First-principles data

NiMgK2F6 in P4/mmm, tetragonal by r2SCAN+U fit to orders → magnon band width W_mag (fit to spin configurations) 49 meV, paramagnetic Curie temperature θ_p by total-energy mapping of magnetic orders -198 K, spin-wave velocity v_sw from exchange constants fitted to different magnetic orders 21.0 km s⁻¹, Néel temperature in the mean-field approximation from a fit to the energies of magnetic configurations 190 K